Computed values

DFT-PBEsol run on diffusion of the pair of substitutional Ti and a vacancy on Al sites along the Σ3 (112)[1-10] symmetric tilt grain boundary in L12 Al3Sc (remark: not checked against measurements) finished: migration barrier along [1-10] = 2.30 eV, migration barrier along [11-1] = 2.15 eV
r2SCAN+rVV10//rev-vdW-DF2 run on reaction TiI4* → TiI3* + I* on Al-terminated γ-TiAl(110) precovered with 8.8 CH3 per nm², 1.37 nm² of surface per periodic cell (remark: the same calculation in rev-vdW-DF2 missed its lab check on clean surfaces' barriers; the layer has a lower arrangement that the search missed; the surface itself rearranges; the energy of spin polarization is rev-vdW-DF2's; counts from the reactant's rearranged layer; the search may have missed a lower arrangement of the layer; may include a further rebuilding of the surface; the layer is metastable; the slab's lower magnetic state isn't used; it binds differently on the clean surface; DFT didn't follow the whole path; the clean surface's value is doubtful) finished: coverage-induced shift of the transition-state energy from its clean-surface value, both relative to the gas phase = 0.55 eV
RPBE ΔSCF on r2SCAN+rVV10 geometries run on Ir(111) (clean surface), C atom (bonded to 3 H and N; one of 10 alike) of intact adsorbed Ta(NMe2)5, surface coverage 0.98 nm⁻² (remark: not checked against measurements; partly dissociated, with a bond stretched by over 18%; the hole is probably overscreened in this small cell; a charge-transfer final state, so the main line may lie higher) finished: C 1s XPS chemical shift vs. C bonded to 3 H and N in gas-phase Ta[N(CH3)2]5 (adsorbate-free surface work function added) = 0.39 eV
r2SCAN-D4//ωB97X-D3(BJ) run on encounter complex in the gas-phase protolytic reaction of YCl3 with HCOOH yielding Y(HCOO)Cl2 and HCl, singlet state (remark: not checked against measurements) finished: ΔH(298 K) relative to separated reactants = -152.7 kJ mol⁻¹
r2SCAN+rVV10 run on (101) surface of α-cristobalite SiO2 with a single-silanol density of 4.9 nm⁻², O atom (in a molecule with no bond to the surface; bonded to C; one of 2 alike) of intact adsorbed RuCpEt(CO)2, surface coverage 0.61 nm⁻² finished: O-C bond distance = 1.15 Å, height above the topmost non-hydrogen atom of the adsorbate-free surface = 2.7 Å
DFT-r2SCAN run on germanium in Fd-3m, cubic, S dopant on the Ge lattice site at the Shockley partial with 30° between its line and Burgers vector, Burgers vector 1/6⟨112⟩, line along ⟨110⟩, glide plane (111), core structure: glide set, with its core atoms paired along the line, one defect per 16.1 Å of line (remark: this method missed its lab check in Si) finished: binding energy to the dislocation (positive = attractive) for a mid-gap Fermi level, charge state 0 at the core and +1 in the bulk = 1.16 eV, Eb to the dislocation (q = 0, Eb > 0 attractive) = 1.30 eV
DFT-r2SCAN run on wurtzite GaN with Sr on 4.17% of the cation sites and Zr on 4.17% of the cation sites, stress-free, one quasi-random Ga44Sr2Zr2N48 cell, lowest unconstrained path found for polarization reversal in 48 formula units (remark: not checked against measurements) finished: energy barrier to polarisation reversal, ΔEb = 97.6 meV per formula unit
LAK on r2SCAN geometries run on amorphous In-Ga-Zn oxide (In:Ga:Zn = 3:2:1), O atom (bonded to 1 In, 1 Ga and 2 Zn; to 1 Ga and 2 Zn without the defect; 3.84 Å from the defect) at interstitial H (charge +1; as a hydroxyl; nearest metals Ga at 2.4 Å, Zn at 2.4 Å, Zn at 2.6 Å, In at 2.6 Å and In at 2.7 Å) (remark: such values missed their lab check; a learned potential made the glass) finished: ¹⁷O C_Q = -3.66 MHz